Calculated properties

With HISS, we obtain for substitutional Ta on the In site in zinc blende indium phosphide (#216) (spin magnetic moments of 0 and 1 μB in charge states +2 and +1, respectively) (remark: this method missed its lab check) a (+2/+1) thermodynamic transition level above the valence band edge of 0.57 eV and a (+2/+1) thermodynamic transition level below the conduction band edge of 1.16 eV. With DFT-HSE06, we obtain for Ti at a substitutional site in diamond cubic silicon (remark: less sure for a partly filled d or f shell; this method missed its lab check) a (0/-1) thermodynamic transition level above the valence band edge of 0.97 eV and a (0/-1) thermodynamic transition level below the conduction band edge of 0.17 eV. When Si (Fd-3m) is measured, the defect level above the valence band is 0.26 eV (for Ti, acceptor) and the defect level below the conduction band is 0.09 eV (single crystal, for Ti, acceptor, -/0, DLTS). With DD-r²SCAN, we obtain for an interstitial H atom neighboring substitutional Hf on the Al site in sapphire (aluminum oxide) (spin magnetic moments of 0 and 1 μB in charge states 0 and -1, respectively) a (0/-1) thermodynamic transition level above the valence band edge of 8.60 eV and a (0/-1) thermodynamic transition level below the conduction band edge of 1.55 eV. Calculations on substitutional As on the Se site in rhombohedral bismuth(III) selenide (#166) (Wyckoff 6c, CN = 3 (Bi), d_avg = 2.85 Å) with DD-RSH-CAM (remark: spin-orbit coupling matters here, and is left out; a charge may not be stable; an unsure finite-size correction; this method missed its lab check) yield a (+5/-1) thermodynamic transition level above the valence band edge of 0.17 eV and a (+5/-1) thermodynamic transition level below the conduction band edge of 0.58 eV. Calculations on an extra Ru atom in amorphous La2O3 (mean over cells' lowest sites) with r²SCAN+rVV10 on r²SCAN geometries (remark: not checked against measurements; a learned potential made the glass; charge or spin leaves the guest in some cells) yield a (+1/0) thermodynamic transition level above the valence band edge of 2.66 eV. Calculations on an interstitial Li atom in ordered In0.5Al0.5P (#115) with DD-RSH-CAM + a hydrogenic model with r²SCAN's band mass (remark: a lower state may be missing; this method missed its lab check) yield a (+1/0) thermodynamic transition level above the valence band edge of 2.33 eV and a (+1/0) thermodynamic transition level below the conduction band edge of 0.05 eV. Calculations on a vacancy on the Si sublattice neighboring substitutional B on the C site in 4H-silicon carbide (#186) (hexagonal (h) Si site and quasicubic (k) C site, spin moment 1 μB (q = 0) and 2 μB (q = -1), metastable at q = 0) with DFT-HSE06 (remark: the same atoms are lower as another defect; may be a broken-symmetry spin state) yield a (0/-1) thermodynamic transition level above the valence band edge of 1.07 eV and a (0/-1) thermodynamic transition level below the conduction band edge of 2.07 eV. With DD-RSH-CAM + a hydrogenic model with r²SCAN's band mass, we obtain for Li on Ga's site in zinc-blende GaSb (F-43m) (remark: an unsure finite-size correction; spin-orbit coupling matters here, and is left out) a (0/-1) thermodynamic transition level above the valence band edge of 0.02 eV, a (0/-1) thermodynamic transition level below the conduction band edge of 1.00 eV, a (-1/-2) thermodynamic transition level above the valence band edge of 0.06 eV and a (-1/-2) thermodynamic transition level below the conduction band edge of 0.95 eV. In experiments on GaSb (F-43m), the defect level above the valence band is 0.1 eV (for Li, 300 K, acceptor, electrical measurements). Calculations on interstitial Au in B-Nb2O5 (C2/c) with DFT-HSE06 (remark: a lower state may be missing; spin-orbit coupling matters here, and is left out; less sure for a partly filled d or f shell; the host's gap is unsure; this method missed its lab check) yield a (+3/+1) thermodynamic transition level above the valence band edge of 1.84 eV and a (+3/+1) thermodynamic transition level below the conduction band edge of 2.24 eV. Calculations on one excess Co atom in amorphous Si-rich silicon nitride (SiN) hydrogenated to 13 at.% H (ensemble mean over amorphous models, lowest-energy site in each) with DD-PBE0 on r²SCAN geometries (remark: not checked against measurements; the glass is a bond-switching model; this method may prefer other sites; charge or spin leaves the guest in some cells) yield a (+2/+1) thermodynamic transition level above the valence band edge of 0.48 eV. Calculations on substitutional H on the Te site in zinc blende cadmium telluride with DD-RSH-CAM (remark: spin-orbit coupling matters here, and is left out; this method missed its lab check) yield a (+1/-1) thermodynamic transition level above the valence band edge of 1.54 eV and a (+1/-1) thermodynamic transition level below the conduction band edge of 0.42 eV. Calculations on Al on Ga's site next to Li on Ga's site in wurtzite GaN (P63mc) (net spin 1 μB at charge -1 and 0 μB at charge -2) with DFT-HSE06 yield a (-1/-2) thermodynamic transition level above the valence band edge of 1.16 eV and a (-1/-2) thermodynamic transition level below the conduction band edge of 2.05 eV. With DFT-HSE06, we obtain for Pd on C's site in C (Fd-3m) (net spin 3 μB at charge -1 and 2 μB at charge -2) a (-1/-2) thermodynamic transition level above the valence band edge of 5.12 eV and a (-1/-2) thermodynamic transition level below the conduction band edge of 0.17 eV. With r²SCAN with HSE06 band edges, we obtain for an interstitial Ag atom in corundum-type gallium(III) oxide (remark: a lower state may be missing; less sure for a partly filled d or f shell; an unsure finite-size correction; the carriers may be the host's own; a charge may not be stable; the host's gap may be too narrow) a (+4/+3) thermodynamic transition level above the valence band edge of 0.66 eV and a (+4/+3) thermodynamic transition level below the conduction band edge of 3.97 eV. With rev-vdW-DF2, we obtain for substitutional NO at the Se site in a freestanding InSe monolayer (remark: such values missed their lab check) a (0/-1) thermodynamic transition level above the valence band edge of 0.78 eV, a (0/-1) thermodynamic transition level below the conduction band edge of 0.69 eV and a Fermi-level position of the 0/-1 charge-state transition, with the vacuum level as zero of -5.38 eV. With r²SCAN+rVV10 on r²SCAN geometries, we obtain for interstitially incorporated Ru in amorphous Y2O3 (ensemble mean over amorphous models, lowest-energy site in each) (remark: not checked against measurements; a learned potential made the glass; charge or spin leaves the guest in some cells) a (0/-1) thermodynamic transition level above the valence band edge of 3.68 eV. Calculations on substitutional Sc on the Zr site neighboring substitutional C on the O site in monoclinic zirconium dioxide (#14) (energetically preferred configuration in each charge state) with DD-r²SCAN (remark: the pair may not be bound; its two charges lie on unlike sites or axes; not checked against measurements) yield a (+1/-3) thermodynamic transition level above the valence band edge of 3.76 eV, a ∂(ε(+1/-3) − E_VBM)/∂P of 15 meV/GPa and a pressure coefficient of EC − ε(+1/-3) of -13 meV/GPa. With dielectric-dependent range-separated hybrid r²SCAN, we obtain for a same-plane nearest-neighbor selenium vacancy pair in an isolated 2H-MoSe2 monolayer (remark: a charge is only barely stable; such values missed their lab check) a (+1/0) thermodynamic transition level above the valence band edge of 0.02 eV, a (+1/0) thermodynamic transition level below the conduction band edge of 2.41 eV and a Fermi-level position of the +1/0 charge-state transition, with the vacuum level as zero of -5.96 eV. With G₀W₀@r²SCAN + r²SCAN relaxation energies, we obtain for substitutional Si on the O site in rhombohedral LAO (#167) (remark: r2SCAN misplaces the host's 4f levels; a charge may not be stable; the host's gap may be too narrow; not converged with the cell's size; not checked against measurements) a (+3/+2) thermodynamic transition level above the valence band edge of 3.50 eV and a (0/-1) thermodynamic transition level above the valence band edge of 4.46 eV. Calculations on interstitial H in InAl3P4 (P-43m) (an ordered alloy) with G₀W₀@r²SCAN + r²SCAN relaxation energies (remark: a lower state may be missing; the host's gap may be too narrow; not converged with the cell's size; not checked against measurements) yield a (+1/-1) thermodynamic transition level above the valence band edge of 1.47 eV. Calculations on an excess Sc atom in a SiC:H dielectric with 42% H (ensemble mean over amorphous models, lowest-energy site in each) with HSE06 on r²SCAN geometries (remark: not checked against measurements; the glass is a bond-switching model; charge or spin leaves the guest in some cells) yield a (+1/0) thermodynamic transition level above the valence band edge of 1.80 eV. Calculations on interstitial Ta in rhombohedral Sb2Te3 (R-3m) with DFT-HSE06 (remark: an unsure finite-size correction; a lower state may be missing; spin-orbit coupling matters here, and is left out; less sure for a partly filled d or f shell; this method missed its lab check) yield a (+3/-1) thermodynamic transition level above the valence band edge of 0.31 eV. With DFT-r2SCAN, we obtain for Ti on Hf's site next to a vacancy of Hf in HfSiO4 (I41/amd) (in its lowest form at each charge) (remark: not checked against measurements) a (0/-2) thermodynamic transition level above the valence band edge of 0.84 eV, a ∂(ε(0/-2) − E_VBM)/∂P of 13 meV/GPa and a pressure coefficient of EC − ε(0/-2) of 11 meV/GPa. Calculations on Cd on Al's site in Al7BN8 (Cm) (an ordered alloy, on the 4b site with 4 N neighbours at a mean 1.90 Å) with r²SCAN with HSE06 band edges (remark: the host's gap may be too narrow; this method missed its lab check) yield a (0/-1) thermodynamic transition level above the valence band edge of 1.24 eV and a (0/-1) thermodynamic transition level below the conduction band edge of 3.85 eV. With DFT-r2SCAN, we obtain for Mg on In's site next to N on O's site in bixbyite In2O3 (Ia-3) (in its lowest form at each charge) (remark: not checked against measurements) a (+2/+1) thermodynamic transition level above the valence band edge of 1.16 eV, a ∂(ε(+2/+1) − E_VBM)/∂P of -30 meV/GPa and a pressure coefficient of EC − ε(+2/+1) of 63 meV/GPa. Calculations on substitutional Cu on the Ge site in ordered GeSe0.25S0.75 (#2) (ordered alloy, host site 2i (neighbors: 2 × S, 1 × Se, ⟨d⟩ = 2.48 Å)) with DFT-HSE06 (remark: less sure for a partly filled d or f shell; this method missed its lab check) yield a (0/-1) thermodynamic transition level above the valence band edge of 0.12 eV and a (0/-1) thermodynamic transition level below the conduction band edge of 1.52 eV. With G₀W₀@r²SCAN + r²SCAN relaxation energies, we obtain for substitutional Bi on the Ga site in luzonite Ga0.75Al0.25As (#215) (ordered alloy) (remark: spin-orbit coupling matters here, and is left out; not converged with the cell's size; not checked against measurements) a (+1/0) thermodynamic transition level above the valence band edge of 0.87 eV. Calculations on an interstitial As atom in stibnite (antimony sulfide) with DD-RSH-CAM (remark: a lower state may be missing; a charge may not be stable; an unsure finite-size correction; this method missed its lab check) yield a (+5/+3) thermodynamic transition level above the valence band edge of 0.23 eV and a (+5/+3) thermodynamic transition level below the conduction band edge of 1.58 eV. Calculations on the Al-adatom defect on free-standing monolayer SnSe in the puckered phase with DFT-HSE06 (remark: such values missed their lab check) yield a (+2/+1) thermodynamic transition level above the valence band edge of -0.13 eV, a (+2/+1) thermodynamic transition level below the conduction band edge of 1.73 eV, a Fermi-level position of the +2/+1 charge-state transition, with the vacuum level as zero of -4.91 eV, a (+1/-1) thermodynamic transition level above the valence band edge of 1.25 eV, a (+1/-1) thermodynamic transition level below the conduction band edge of 0.35 eV and a Fermi-level position of the +1/-1 charge-state transition, with the vacuum level as zero of -3.52 eV. Calculations on interstitially incorporated Ag in amorphous Zn2SiO4 (ensemble mean over amorphous models, lowest-energy site in each) with PBEsol on r²SCAN geometries (remark: not checked against measurements; a learned potential made the glass; a charge between them is left out, as it didn't stay on the guest) yield a (+1/-1) thermodynamic transition level above the valence band edge of 2.20 eV. With G₀W₀@r²SCAN + r²SCAN+rVV10 relaxation energies, we obtain for substitutional Sr on the Al site in ordered AlSb0.75As0.25 (#215) (ordered alloy) (remark: spin-orbit coupling matters here, and is left out; not converged with the cell's size; not checked against measurements) a (0/-1) thermodynamic transition level above the valence band edge of 0.54 eV. Calculations on an extra Co atom in amorphous As2Se3 (mean over cells' lowest sites) with DD-PBE0 on r²SCAN geometries (remark: not checked against measurements; a learned potential made the glass; the guest binds to a flaw of the glass in some cells; charge or spin leaves the guest in some cells; an electronic state is unsure) yield a (+3/+2) thermodynamic transition level above the valence band edge of 0.06 eV.